We ran DFT-LDA on the (001) facet of Mg-Zn compound MgZn2 (space group C2/c, no. 15) (4.8 Å slab) and found that its work function φ is 4.14 eV.